{"compound": "clean (1̄11) face of HfO₂ in the monoclinic phase", "system": "Zn atom (bonded to 2 C, and to 2 O of the surface) of intact adsorbed ZnEt2, at a coverage of 0.76/nm²", "method": "r2SCAN+rVV10", "shortest Zn-C bond distance [Å]": 1.98, "longest Zn–C bond length [Å]": 2.03, "minimum Zn–O bond distance to the substrate [Å]": 2.07, "d_max(Zn–O_surf) [Å]": 2.26, "height relative to the topmost heavy atom of the surface before adsorption [Å]": 1.2}